Calculated properties

Crystal  Space group  Functional  Lowest zone-center optical phonon frequency (negative if imaginary) [cm^-1]
Sc$_{6}$In$_{2}$BN  P4/mmm, #123  SevenNet-0 (machine-learned potential)  54.92
C16Cl8N2  P-1  HSE06+D3(BJ)  28.31
CuNi$_{7}$Sn$_{8}$  P$\bar{3}$m1, #164  GGA-PBEsol  64.27
MnPdS$_{2}$  R$\bar{3}$m, #166  PET-OMat-S (machine-learned potential)  72.64
MgCd$_{3}$S$_{2}$Se$_{2}$  Fmm2, #42  PET-OMAD-S (machine-learned potential)  48.29
Y$_{4}$AlS$_{3}$  I4/mmm, #139  PET-OMat-S (machine-learned potential)  97.05
CClN  R3m, #160  rVV10  136.2
Zn$_{2}$CdTe$_{3}$  Cmc2$_{1}$, #36  HSE  37.44
Os$_{2}$Fe$_{4}$GaSn  Amm2, #38  MACE-MPA-0 (machine-learned potential)  51.39
GaAlAsSb  P3m1, #156  PET-OMAD-S (machine-learned potential)  49.49
YScN$_{2}$  R$\bar{3}$m, #166  PET-MAD-S 1.6 (machine-learned potential)  165.2
CsRbRhCl$_{4}$Br$_{2}$  I$\bar{4}$m2, #119  r²SCAN  -79.46
Ag$_{5}$Au$_{3}$  P2/m, #10  GGA-PBEsol  59.27
Ti$_{8}$W  I4/mmm, #139  PET-OMAD-S (machine-learned potential)  -96.12
Sb2GaP3  Immm  PET-OMat-S (machine-learned potential)  -128.3
Ba2Ag2HfS5  C2/m  GGA-PBEsol  21.93
tetragonal zinc metaborate  I4/m  MACE-MPA-0 (machine-learned potential)  155.7
Pb$_{3}$MgSe$_{4}$  R$\bar{3}$m, #166  PET-OMAD-S (machine-learned potential)  38.62
Y3MnO  P4/mbm  GGA-PBEsol  74.92
DyInCu$_{3}$Au  R3m, #160  MACE-MPA-0 (machine-learned potential)  64.07
Cs₂RuF₆ (cesium ruthenium fluoride)  P3̄m1  GGA-PBEsol  51.56
Ag$_{2}$Sn$_{3}$PbAs$_{6}$  P1, #1  MACE-MPA-0 (machine-learned potential)  30.08
BiGaO$_{2}$S  P4mm, #99  DFT-LDA  119.1
LiTaI6  C2/m  PET-OMat-S+D3(BJ) (machine-learned potential)  32.69